Computed values

* Bi$_{2}$PtY$_{6}$ (P-62m, hexagonal): r2SCAN+rVV10 Y 4d orbital occupancy per atom 2.1, occupied Y 4d band centre relative to E$_{F}$ -1.90 eV, Pt 5d orbital occupancy per atom 8.9, occupied Pt 5d band centre relative to E$_{F}$ -3.64 eV, Bi 6s orbital occupancy per atom 1.6, occupied Bi 6s band centre relative to E$_{F}$ -11.48 eV